DFT results

When substitutional Pt on the Ga site (PtGa) in zinc blende GaP (#216) (charge -2, spin 1/2, about Cs symmetry, nucleus: P with 4 Ga at 2.35 to 2.38 Å, 5.87 Å from the atom with the most spin, mean of 4 alike) is calculated with r2SCAN on HSE06 geometries (remark: the isotropic part lacks core polarization), the isotropic component of the phosphorus-31 hyperfine tensor is 57.0 MHz and the axial hyperfine parameter b of phosphorus-31 (with A∥ = a + 2b) is 8.23 MHz.
We ran r2SCAN on HSE06 geometries on S on P's site next to a vacancy of In in zinc-blende InP (F-43m) (charge 0, spin 1, about Cs symmetry, nucleus: P with 3 In at 2.52 to 2.53 Å, 3.99 Å from the atom with the most spin) (remark: the ground state is unsure; the isotropic part lacks core polarization) and found that its isotropic component of the phosphorus-31 hyperfine tensor is 132 MHz and its axial hyperfine parameter b of phosphorus-31 (with A∥ = a + 2b) is 11.6 MHz.